Ca7PbNb8F48 (space group R3m)
functional: DFT (r2SCAN)
volume per atom: 19 Å³ per atom

MnIr5 intermetallic (space group P2/m, no. 10)
functional: DFT (r2SCAN)
average energy of a set of vacancies: 1.79 eV

iridium aluminum silicide (Ir19Al18Si24) (space group I4/mmm, no. 139)
functional: DFT (r2SCAN)
shear modulus: 57 GPa
E-modulus: 156 GPa

CuGaGe2P4 (space group Pc)
functional: r2SCAN+rVV10
ΔH_f: -0.2 eV/atom

B16Cu16GeS16Se15 (space group P1, no. 1)
functional: r2SCANh
calculated band gap in the presence of spin-orbit coupling: 0.80 eV
density: 4.98 g/cm3
E_compound − E_competing phases: 60 meV per atom

strontium rhodium oxide (SrRh2O4) (space group Pnma, no. 62)
functional: hybrid DFT (HSE06)
calculated direct band gap: 2.48 eV

lithium zinc tantalum fluoride (LiZn2Ta2F15) (space group P3c1, no. 158)
functional: DFT (r2SCAN)
ΔH_f: -3.2 eV/atom

hafnium gallium lead nitride (Hf4GaPb2N2) (space group P-6m2, no. 187)
functional: DFT (r2SCAN)
ΔH_f: -1.0 eV/atom